Computed values

- first intermediate in the aqueous cleavage of the Ti-N bond of Ti(OOH)(OH)2-NHTi(OH)3 (a cluster model of titanium nitride in peroxide) by H2O2 (keeping its O-O bond), 3 further explicit waters, etchant at 1 mol/L, a path on which the metal first binds the new group; at this point: with the bond whole and a new group other than water on the metal: B3LYP-D4/C-PCM Ti-N distance (bond to the leaving group) 2.114 Å